Simulation summary

gaseous OsH4⁻, doublet, anion of: osmium tetrahydride by ωB97X-D3(BJ) => minimum Os–H distance between central atom and ligand 1.614 Å, longest center-to-ligand Os–H distance 1.696 Å, smallest H–Os–H valence angle 83 degrees, largest H–Os–H bond angle 132 degrees